L12 MnPd$_3$
functional: r2SCAN
largest atom-resolved magnetic moment: 4.18 μB
J$_s$: 0.98 T
spin polarization ratio at the Fermi energy (absolute value): 43 %
lab value: MnPd3 (phase not stated): ordered moment = 4 μB (for Mn, neutron diffraction)

YAsSe (P4/nmm)
functional: r2SCAN
formation energy: -1.64 eV atom⁻¹

YNbC$_2$ (P6$_3$/mmc), no spin
functional: r2SCAN
density ρ: 6.34 g/cm^3
cohesion energy: 6.94 eV atom⁻¹
N(E$_F$): 0.309 per eV per atom

Th3PaO8 (R-3m)
functional: r2SCAN
formation energy: -4.10 eV atom⁻¹

Ni$_2$F$_5$ (C2/c)
functional: r2SCAN+U
mean atomic volume: 11.2 Å^3/atom

MnMoSCl3 (Pm)
functional: r2SCAN+U
formation energy: -1.26 eV atom⁻¹

CsMgP (P4/nmm)
functional: HSE06
theoretical lowest direct bandgap: 2.12 eV
density ρ: 3.55 g/cm^3

TiMo2Al (P42/mmc)
functional: r2SCAN
net spin moment: 0.00 μB/atom